| formula | space group | case | functional | remark | distance from the Li atom to its nearest neighbour, N (charge -2) [Å] | displacement of the Li atom from the lattice site (charge -2) [Å] |
|---|---|---|---|---|---|---|
| YAl3N4 | Cm, #8 | substitutional Li impurity at the Al site (Li_{Al}), ordered compound, not a random alloy, Wyckoff site 2a, 4 × N at d_avg = 1.95 Å | HSE | this charge state isn't settled | 2.00 | 0.03 |